Computed values

DFT-r2SCAN gives B12Co51Fe31Si6 glass (remark: a learned potential made the glass) a mass density (ρ) of 7.875 g/cm³, a ⟨CN⟩ of 12.4, a mean bond length of 2.479 Å and a formation energy relative to the pure elements of -0.0134 eV/atom.
r2SCAN+rVV10 predicts that Si0.82B0.18OxNy glass (N/(N+O) = 0.25) (remark: a learned potential made the glass) has a mass density (ρ) of 2.433 g/cm³, a Young's modulus of elasticity of 101 GPa, an average cation coordination number of 3.80, a mean bond length of 1.625 Å and a formation energy relative to the pure elements of -2.34 eV/atom.
r2SCAN+rVV10 gives Ge14S66Sb20 glass (remark: a learned potential made the glass) a mass density (ρ) of 3.322 g/cm³, a Young's modulus of elasticity of 16.4 GPa, a ⟨CN⟩ of 2.53, a mean bond length of 2.354 Å and a formation energy relative to the pure elements of -0.221 eV/atom.
r2SCAN+rVV10 gives B2O3-P2O5-CaO glass (29.1 mol% CaO and 18.8 mol% P2O5, balance B2O3) (remark: a learned potential made the glass) a mass density (ρ) of 2.435 g/cm³, a Young's modulus of elasticity of 53.5 GPa, an average cation coordination number of 3.94, a mean bond length of 1.701 Å and a formation energy relative to the pure elements of -2.65 eV/atom.
r2SCAN+rVV10 gives Zn0.75Sn0.25O1.25 glass (remark: a learned potential made the glass) a mass density (ρ) of 5.887 g/cm³, a Young's modulus of elasticity of 101 GPa, an average cation coordination number of 4.64, a mean bond length of 2.016 Å and a formation energy relative to the pure elements of -1.61 eV/atom.
r2SCAN+rVV10 predicts that Zn0.76Sn0.24O1.24 glass (remark: a learned potential made the glass) has a mass density (ρ) of 5.996 g/cm³, a Young's modulus of elasticity of 106 GPa, an average cation coordination number of 4.63, a mean bond length of 2.013 Å and a formation energy relative to the pure elements of -1.62 eV/atom.
r2SCAN+rVV10 gives In2O3-MgO glass (43.8 mol% MgO, balance In2O3) (remark: a learned potential made the glass) a mass density (ρ) of 6.060 g/cm³, a Young's modulus of elasticity of 112 GPa, an average cation coordination number of 5.36, a mean bond length of 2.125 Å and a formation energy relative to the pure elements of -2.03 eV/atom.
r2SCAN+rVV10 predicts that As22Si21Te57 glass (remark: a learned potential made the glass) has a mass density (ρ) of 4.680 g/cm³, a Young's modulus of elasticity of 18.1 GPa, a ⟨CN⟩ of 2.69, a mean bond length of 2.564 Å and a formation energy relative to the pure elements of 0.0469 eV/atom.
r2SCAN+rVV10 gives Si0.92Al0.08OxNy glass (N/(N+O) = 0.77) (remark: a learned potential made the glass) a mass density (ρ) of 2.939 g/cm³, a Young's modulus of elasticity of 219 GPa, an average cation coordination number of 4.02, a mean bond length of 1.732 Å and a formation energy relative to the pure elements of -1.46 eV/atom.
DFT-r2SCAN predicts that Co74Cu9Ta17 glass (remark: a learned potential made the glass) has a mass density (ρ) of 10.95 g/cm³, a ⟨CN⟩ of 12.4, a mean bond length of 2.586 Å and a formation energy relative to the pure elements of 0.100 eV/atom.
DFT-r2SCAN gives amorphous W65Si29Al6 (remark: a learned potential made the glass) a mass density (ρ) of 14.15 g/cm³, a ⟨CN⟩ of 12.2, a mean bond length of 2.785 Å and a formation energy relative to the pure elements of 0.140 eV/atom.
DFT-r2SCAN predicts that B25Co39Fe36 glass (remark: a learned potential made the glass) has a mass density (ρ) of 7.715 g/cm³, a ⟨CN⟩ of 12.0, a mean bond length of 2.413 Å and a formation energy relative to the pure elements of -0.0135 eV/atom.
r2SCAN+rVV10 predicts that HfO2-SrO-Sc2O3 glass (35.9 mol% SrO and 2.6 mol% Sc2O3, balance HfO2) (remark: a learned potential made the glass) has a mass density (ρ) of 7.271 g/cm³, a Young's modulus of elasticity of 105 GPa, an average cation coordination number of 6.24, a mean bond length of 2.266 Å and a formation energy relative to the pure elements of -3.60 eV/atom.
r2SCAN+rVV10 gives amorphous Ta42Al39Hf19 oxide (remark: a learned potential made the glass) a mass density (ρ) of 6.767 g/cm³, a Young's modulus of elasticity of 119 GPa, an average cation coordination number of 5.38, a mean bond length of 1.947 Å and a formation energy relative to the pure elements of -3.21 eV/atom.
DFT-r2SCAN gives B26Fe62Si12 glass (remark: a learned potential made the glass) a mass density (ρ) of 6.721 g/cm³, a ⟨CN⟩ of 11.7, a mean bond length of 2.416 Å and a formation energy relative to the pure elements of -0.0423 eV/atom.
DFT-r2SCAN predicts that amorphous Fe76B13Zr11 (remark: a learned potential made the glass) has a mass density (ρ) of 7.303 g/cm³, a ⟨CN⟩ of 12.2, a mean bond length of 2.585 Å and a formation energy relative to the pure elements of 0.0288 eV/atom.
a learned potential gives Ge32S38.2Si11Te18.8 glass a mass density (ρ) of 3.583 g/cm³, a total atomic number density of 34.48 atoms/nm³ and a ⟨r⟩ of 2.867.
r2SCAN+rVV10 gives Ta2O5-SiO2-TiO2 glass (31.4 mol% SiO2 and 25.7 mol% TiO2, balance Ta2O5) (remark: a learned potential made the glass) a mass density (ρ) of 5.770 g/cm³, a Young's modulus of elasticity of 79.5 GPa, an average cation coordination number of 5.05, a mean bond length of 1.872 Å and a formation energy relative to the pure elements of -3.04 eV/atom.
r2SCAN+rVV10 gives In0.79Ga0.16Si0.05O1.525 glass (remark: a learned potential made the glass) a mass density (ρ) of 6.429 g/cm³, a Young's modulus of elasticity of 110 GPa, an average cation coordination number of 5.42, a mean bond length of 2.101 Å and a formation energy relative to the pure elements of -1.88 eV/atom.
r2SCAN+rVV10 gives SiO2-GeO2-Na2O glass (28.4 mol% GeO2 and 5.3 mol% Na2O, balance SiO2) (remark: a learned potential made the glass) a mass density (ρ) of 2.746 g/cm³, a Young's modulus of elasticity of 63.2 GPa, an average cation coordination number of 4.20, a mean bond length of 1.770 Å and a formation energy relative to the pure elements of -2.58 eV/atom.
r2SCAN+rVV10 predicts that As23Sb39Se38 glass (remark: a learned potential made the glass) has a mass density (ρ) of 5.335 g/cm³, a Young's modulus of elasticity of 23.3 GPa, a ⟨CN⟩ of 2.74, a mean bond length of 2.649 Å and a formation energy relative to the pure elements of -0.0563 eV/atom.
r2SCAN+rVV10 predicts that Al0.74La0.26OxNy glass (N/(N+O) = 0.37) (remark: a learned potential made the glass) has a mass density (ρ) of 4.310 g/cm³, a Young's modulus of elasticity of 134 GPa, an average cation coordination number of 4.83, a mean bond length of 2.097 Å and a formation energy relative to the pure elements of -2.60 eV/atom.
r2SCAN+rVV10 gives Al0.56Hf0.44OxNy glass (N/(N+O) = 0.26) (remark: a learned potential made the glass) a mass density (ρ) of 6.572 g/cm³, a Young's modulus of elasticity of 160 GPa, an average cation coordination number of 5.07, a mean bond length of 1.982 Å and a formation energy relative to the pure elements of -2.89 eV/atom.
r2SCAN+rVV10 gives As22Ge45Se33 glass (remark: a learned potential made the glass) a mass density (ρ) of 4.846 g/cm³, a Young's modulus of elasticity of 35.6 GPa, a ⟨CN⟩ of 3.14, a mean bond length of 2.474 Å and a formation energy relative to the pure elements of -0.0362 eV/atom.
r2SCAN+rVV10 gives HfO2-Al2O3-Y2O3 glass (26.8 mol% Al2O3 and 18.1 mol% Y2O3, balance HfO2) (remark: a learned potential made the glass) a mass density (ρ) of 6.451 g/cm³, a Young's modulus of elasticity of 133 GPa, an average cation coordination number of 5.78, a mean bond length of 2.083 Å and a formation energy relative to the pure elements of -3.59 eV/atom.
r2SCAN+rVV10 gives Al2O3-HfO2-ZrO2 glass (28.9 mol% ZrO2 and 25.8 mol% Al2O3, balance HfO2) (remark: a learned potential made the glass) a mass density (ρ) of 6.270 g/cm³, a Young's modulus of elasticity of 142 GPa, an average cation coordination number of 5.60, a mean bond length of 2.008 Å and a formation energy relative to the pure elements of -3.51 eV/atom.
r2SCAN+rVV10 gives amorphous Ti54Al46 oxide (remark: a learned potential made the glass) a mass density (ρ) of 3.710 g/cm³, a Young's modulus of elasticity of 147 GPa, an average cation coordination number of 5.33, a mean bond length of 1.899 Å and a formation energy relative to the pure elements of -3.27 eV/atom.
r2SCAN+rVV10 gives Hf0.52Ti0.48O2 glass (remark: a learned potential made the glass) a mass density (ρ) of 7.001 g/cm³, a Young's modulus of elasticity of 120 GPa, an average cation coordination number of 6.08, a mean bond length of 2.033 Å and a formation energy relative to the pure elements of -3.51 eV/atom.
r2SCAN+rVV10 gives La2O3-Nb2O5 glass (41 mol% Nb2O5, balance La2O3) (remark: a learned potential made the glass) a mass density (ρ) of 5.630 g/cm³, a Young's modulus of elasticity of 72.9 GPa, an average cation coordination number of 6.58, a mean bond length of 2.314 Å and a formation energy relative to the pure elements of -3.43 eV/atom.
r2SCAN+rVV10 predicts that TiO2-Nb2O5-SiO2 glass (16.5 mol% SiO2 and 9.9 mol% Nb2O5, balance TiO2) (remark: a learned potential made the glass) has a mass density (ρ) of 3.751 g/cm³, a Young's modulus of elasticity of 96.9 GPa, an average cation coordination number of 5.26, a mean bond length of 1.891 Å and a formation energy relative to the pure elements of -3.14 eV/atom.
DFT-r2SCAN gives Co72Si18Ta10 glass (remark: a learned potential made the glass) a mass density (ρ) of 9.409 g/cm³, a ⟨CN⟩ of 12.4, a mean bond length of 2.547 Å and a formation energy relative to the pure elements of -0.0990 eV/atom.
r2SCAN+rVV10 gives Si0.9B0.1OxNy glass (N/(N+O) = 0.57) (remark: a learned potential made the glass) a mass density (ρ) of 2.787 g/cm³, a Young's modulus of elasticity of 179 GPa, an average cation coordination number of 3.89, a mean bond length of 1.681 Å and a formation energy relative to the pure elements of -1.75 eV/atom.